We ran GGA-PBE on Sc3Zr2Sn3B [P63/mcm] and found that its calculated density is 6.00 g/cm^3, its E_compound − E_competing phases is 137 meV per atom, its cohesive energy is 5.08 eV atom⁻¹ and its Fermi-level density of states is 0.82 per eV per atom. We ran r2SCAN+U on BaMnO2 [I-42d] and found that its calculated density is 5.54 g/cm^3. We ran r2SCAN+rVV10 on Cs3Au3Bi2 [R-3m] and found that its calculated density is 7.95 g/cm^3, its E_compound − E_competing phases is -19 meV per atom and its cohesive energy is 2.81 eV atom⁻¹. We ran r2SCAN+rVV10 on SrSn2Cl6 [Amm2] and found that its calculated density is 3.85 g/cm^3 and its cohesive energy is 3.64 eV atom⁻¹. When KPd3Te3 [Immm] is calculated with r2SCAN+rVV10, the calculated density is 6.63 g/cm^3, the cohesive energy is 3.54 eV atom⁻¹ and the Fermi-level density of states is 0.688 per eV per atom. When K2PtBi2 [Cmcm] is calculated with r2SCAN+rVV10, the calculated density is 6.94 g/cm^3, the E_compound − E_competing phases is 2 meV per atom and the cohesive energy is 3.03 eV atom⁻¹. We ran r²SCAN on Ni2Be12C3 [I4/mmm] (no spin) and found that its calculated density is 3.42 g/cm^3, its cohesive energy is 4.83 eV atom⁻¹ and its Fermi-level density of states is 0.08 per eV per atom. When Sr2HgPb [Fm-3m] is calculated with r2SCAN+rVV10, the calculated density is 7.45 g/cm^3, the E_compound − E_competing phases is -65 meV per atom and the cohesive energy is 2.66 eV atom⁻¹. When Na2FeTeO6 [P-1] is calculated with GGA-PBE, the calculated density is 4.79 g/cm^3, the E_compound − E_competing phases is 102 meV per atom and the cohesive energy is 4.06 eV atom⁻¹. We ran r²SCAN on ZrMn6Ga2Ge4 [P6/mmm] and found that its calculated density is 7.62 g/cm^3, its cohesive energy is 3.81 eV atom⁻¹ and its Fermi-level density of states is 0.417 per eV per atom. We ran r²SCAN on SiOBr2 [P-4] and found that its calculated density is 2.58 g/cm^3, its E_compound − E_competing phases is 37 meV per atom and its cohesive energy is 4.21 eV atom⁻¹. When Ti5GaSb2 [I4/mcm] is calculated with r²SCAN, the calculated density is 6.51 g/cm^3, the E_compound − E_competing phases is -43 meV per atom, the cohesive energy is 4.54 eV atom⁻¹ and the Fermi-level density of states is 0.65 per eV per atom.